## MoSnW$_2$S$_8$ in P3m1
rVV10 results
elastic stiffness c33: 53.72 GPa
elastic stiffness c44: 2.93 GPa
Poisson's ratio (Hill): 0.320

## Zn$_6$NbZr in P4/mmm
DFT-PBEsol results
elastic stiffness c33: 178.3 GPa
elastic stiffness c44: 87.83 GPa
Poisson's ratio (Hill): 0.279
longitudinal sound velocity v$_l$ (polycrystalline): 5.160 km/s
aggregate shear-wave velocity V$_S$: 2.859 km/s
Θ$_D$ (elastic): 382.0 K

## BaCaOS in P63mc
hybrid DFT (HSE06) results
elastic stiffness c33: 67.72 GPa
elastic stiffness c44: 24.28 GPa
Poisson's ratio (Hill): 0.325
longitudinal sound velocity v$_l$ (polycrystalline): 4.623 km/s
aggregate shear-wave velocity V$_S$: 2.357 km/s
Θ$_D$ (elastic): 265.7 K

## CuNiSb in P4/nmm
DFT-PBEsol results
elastic stiffness c33: 230.1 GPa
elastic stiffness c44: 39.55 GPa
direction-averaged ω$_p$: 5.742 eV
Drude ħω_p (ab-plane component): 5.752 eV
ħω_p,c: 5.721 eV
⟨ρλ⟩ (orientational average): 8.841 10⁻¹⁶ Ω m²

## SnNa$_2$MgS$_4$ in I$\bar{4}$
DFT-PBEsol results
remark: doubtful: it relaxed to a cell whose proportions differ from the given one's by over 8%
elastic stiffness c33: 20.22 GPa
elastic stiffness c44: 14.81 GPa
highest Gamma-point phonon wavenumber of the calculated cell: 362.6 cm^-1
Poisson's ratio (Hill): 0.363
longitudinal sound velocity v$_l$ (polycrystalline): 3.662 km/s
aggregate shear-wave velocity V$_S$: 1.697 km/s

## Cd$_2$RuHf$_3$ in P4/mmm
DFT-PBEsol results
elastic stiffness c33: 141.6 GPa
elastic stiffness c44: 67.36 GPa
Poisson's ratio (Hill): 0.334
longitudinal sound velocity v$_l$ (polycrystalline): 3.937 km/s
aggregate shear-wave velocity V$_S$: 1.966 km/s
Θ$_D$ (elastic): 245.4 K

## Ga$_2$Ru$_2$YC in P4/mmm
hybrid DFT (HSE06) results
elastic stiffness c33: 254.3 GPa
elastic stiffness c44: 76.02 GPa
Poisson's ratio (Hill): 0.254
longitudinal sound velocity v$_l$ (polycrystalline): 6.241 km/s
aggregate shear-wave velocity V$_S$: 3.584 km/s
Θ$_D$ (elastic): 479.1 K

## SnTaNbSe$_6$ in P3m1
rVV10 results
elastic stiffness c33: 47.38 GPa
elastic stiffness c44: 11.93 GPa
Poisson's ratio (Hill): 0.258

## MgIr2Ga in P4/mmm
DFT-PBEsol results
elastic stiffness c33: 317.8 GPa
elastic stiffness c44: 120.4 GPa
Poisson's ratio (Hill): 0.282
longitudinal sound velocity v$_l$ (polycrystalline): 4.941 km/s
aggregate shear-wave velocity V$_S$: 2.722 km/s
Θ$_D$ (elastic): 375.1 K

## ZrHfSbN in P$\bar{6}$m2
DFT-PBEsol results
elastic stiffness c33: 268.6 GPa
elastic stiffness c44: 118.1 GPa
Poisson's ratio (Hill): 0.322
longitudinal sound velocity v$_l$ (polycrystalline): 4.961 km/s
aggregate shear-wave velocity V$_S$: 2.540 km/s
Θ$_D$ (elastic): 331.4 K

## Ti$_4$C$_2$SbAs in P$\bar{6}$m2
DFT-PBEsol results
elastic stiffness c33: 294.2 GPa
elastic stiffness c44: 126.9 GPa
Poisson's ratio (Hill): 0.262
longitudinal sound velocity v$_l$ (polycrystalline): 6.821 km/s
aggregate shear-wave velocity V$_S$: 3.875 km/s
Θ$_D$ (elastic): 535.8 K

## RuBaAs in P4/nmm
DFT-PBEsol results
elastic stiffness c33: 25.41 GPa
elastic stiffness c44: 7.05 GPa
direction-averaged ω$_p$: 2.372 eV
Drude ħω_p (ab-plane component): 2.443 eV
ħω_p,c: 2.221 eV
⟨ρλ⟩ (orientational average): 26.60 10⁻¹⁶ Ω m²